First-principles data

At the PET-OMat-S (machine-learned potential) level, FeMnF4 (Cmmm, No. 65) shows a shear modulus (VRH average) of 29.88 GPa and an isotropic Young's modulus in the Voigt–Reuss–Hill (VRH) scheme of 80.38 GPa.
At the SevenNet-0 (machine-learned potential) level, body-centered cubic titanium (remark: doubtful: the cell is unstable against strain in DFT) shows a shear modulus (VRH average) of 7.10 GPa, an isotropic Young's modulus in the Voigt–Reuss–Hill (VRH) scheme of 20.77 GPa, a second-order elastic constant C11 of 96.99 GPa, a second-order elastic constant C12 of 91.70 GPa, a second-order elastic constant C44 of 13.40 GPa and a Hill-averaged Poisson ratio of 0.463. When Ti (Im-3m) is measured, the shear modulus is 15.3 GPa (β (bcc), 1273 K, average computed from measured single-crystal constants). When Ti (P63/mmc) is measured, the Poisson's ratio is 0.321 (293 K). When Ti (α, hcp, P63/mmc) is measured, the Young's modulus is 116 GPa (annealed).